Simulation summary

Calculations on La2Ni3Rh [R-3m, No. 166] (element: H) with PBE yield an average binding energy per inserted H atom of 0.18 eV.
With r2SCAN, we obtain for Ho3Mg3CuAu2 [P-62m, No. 189] (element: H) an average binding energy per inserted H atom of 0.29 eV.
Calculations on CaZnIn [P-62m, No. 189] (element: H) with r2SCAN yield an average binding energy per inserted H atom of 0.54 eV.
Calculations on CsCl-type YCu (element: H) with r2SCAN yield an average binding energy per inserted H atom of 0.53 eV.
Calculations on U3Rh2AuZn3 [P-62m, No. 189] (element: H) with r2SCAN yield an average binding energy per inserted H atom of 0.08 eV.
Calculations on Lu3PdZn2In3 [P-62m, No. 189] (element: H) with r2SCAN yield an average binding energy per inserted H atom of 0.55 eV.
Calculations on ErRh2Cd [Fm-3m, No. 225] (element: H) with r2SCAN yield an average binding energy per inserted H atom of 0.34 eV.
Calculations on CaYNi4 [F-43m] (element: H) with r2SCAN yield an average binding energy per inserted H atom of 0.47 eV.
Calculations on PuMgNi4 [F-43m, No. 216] (element: H) with r2SCAN yield an average binding energy per inserted H atom of 0.20 eV.